Computed values

## Cu4MnPd3 [Immm]
DFT (r2SCAN) results
mass per unit volume: 9.87 g/cm^3
decomposition energy (negative if stable): 15 meV per atom
cohesive energy: 4.11 eV per atom
electronic density of states at the Fermi level N(EF): 0.27 per eV per atom

## Al2Mg3Se6 [R-3m]
DFT (r2SCAN) results
mass per unit volume: 3.92 g/cm^3
decomposition energy (negative if stable): 22 meV per atom
cohesive energy: 3.76 eV per atom

## paraelectric lithium niobate
DFT (r2SCAN) results
mass per unit volume: 4.62 g/cm^3
decomposition energy (negative if stable): 32 meV per atom
cohesive energy: 6.07 eV per atom
observed: LiNbO3 (R3c): density = 4.64 g/cm³ (298 K)

## AlCo2Fe [Fm-3m]
DFT (r2SCAN) results
mass per unit volume: 7.36 g/cm^3
decomposition energy (negative if stable): -8 meV per atom
cohesive energy: 4.82 eV per atom
electronic density of states at the Fermi level N(EF): 0.23 per eV per atom

## MgO4Zn3 [I4/mmm]
DFT (r2SCAN) results
mass per unit volume: 6.13 g/cm^3
decomposition energy (negative if stable): 73 meV per atom
cohesive energy: 4.07 eV per atom

## C3Cr2Tb2 [C2/m]
DFT (r2SCAN) results
mass per unit volume: 8.01 g/cm^3
decomposition energy (negative if stable): -11 meV per atom
electronic density of states at the Fermi level N(EF): 0.43 per eV per atom

## ErCr4Al8 [I4/mmm]
DFT (r2SCAN) results
mass per unit volume: 4.69 g/cm^3
decomposition energy (negative if stable): 0 meV per atom
electronic density of states at the Fermi level N(EF): 0.29 per eV per atom

## CoGa3GeY [I4mm]
DFT (r2SCAN) results
mass per unit volume: 6.90 g/cm^3
decomposition energy (negative if stable): 15 meV per atom
cohesive energy: 4.02 eV per atom
electronic density of states at the Fermi level N(EF): 0.25 per eV per atom